DyCrSe3 [Pnma] was studied in r2SCAN+rVV10, where its ρ equals 7.13 g/cm³ and its energy relative to the most stable decomposition products equals 35 meV/atom.
AgSbSe₂ [#62] was studied in the study of doping limits (r2SCAN+rVV10, against HSE06's band edges), where its E_CBM − E_pin for n-type doping equals 0.56 eV and its p-type Fermi level limit above E_v equals 0.31 eV.
Within r²SCAN, YRa₅O₆ [#12] is found to have a shear modulus μ of 35 GPa and a Young's modulus of elasticity of 91 GPa.
Ga₂Mn [#123] was studied in r2SCAN+rVV10, where its enthalpy of formation equals -0.2 eV/atom.